First-principles data

| crystal | space group | case | functional | remark | result |
|---|---|---|---|---|---|
| TaS2 | - | 2D form | PBE+D3(BJ) | - | DOS near EF (about ±0.2 eV) 0.492 states/eV per atom |
| CrPCl | - | 2D form, 180°-twisted bilayer, P-on-Cr stacking | vdW-DF-C09 | - | largest on-site spin moment 2.448 μ_B |
| Ga2TeSe | - | sheet, two layers, parallel, Te over Se | r²SCAN+rVV10 | doubtful | IP 5.7 eV |
| PbSb2Te4 | - | 2D form | PBE | - | IP 5.1 eV |
| AuCu3-type ThSn3 | - | - | LDA (VWN) | - | DOS near EF (about ±0.4 eV) 0.733 states/eV per atom |
| ordered Ba0.5Sr0.5Al4 | No. 129 | 2/2 SL | PET-OMAD-S (machine-learned potential) | - | average volume per atom 22 Å³ per atom |
| Hf2CN | No. 123 | 1/1 SL | LDA | - | average volume per atom 12 Å³ per atom |
| Ti2TaNbCu2Ru2 | No. 47 | 1/1 SL | r2SCAN | - | average volume per atom 15 Å³ per atom |
| FeNiSeTe | No. 187 | 4/4 SL | PBE | - | E_f -0.1 eV per atom |
| CdBr2 | - | 2D form, 2L, θ = 0°, Br aligned over a deeper Br atom | LDA | - | bilayer binding energy 0.118 J m⁻² |
| WSeTe | - | 2D form, 180°-twisted bilayer, Te-on-W stacking | CHGNet 0.3.0+D3(BJ) (machine-learned potential) | - | bilayer binding energy 0.585 J m⁻² |
| InTe | - | sheet, two layers, turned 180°, Te over Te | r²SCAN+rVV10 | - | IP 5.4 eV |
| AgAuNi2Pd2Sn2 | No. 156 | 2/2 SL | LDA | - | DOS near EF (about ±0.4 eV) 0.490 states/eV per atom |
| ordered GaP0.5Sb0.5 | No. 160 | - | PW91 | - | computed electronic band gap 0.0 eV |
| WSTe | No. 160 | - | PBE+D3(BJ) | - | E_f -0.5 eV per atom |
| Co2AgPd | No. 187 | 1/1 SL | EAM (force field) | - | Voigt–Reuss–Hill shear modulus 50.56 GPa; isotropic Young's modulus in the Voigt–Reuss–Hill (VRH) scheme 137.3 GPa; elastic stiffness c11 249.4 GPa; elastic stiffness c12 145.9 GPa; elastic stiffness c13 108.9 GPa; elastic stiffness c33 230.9 GPa |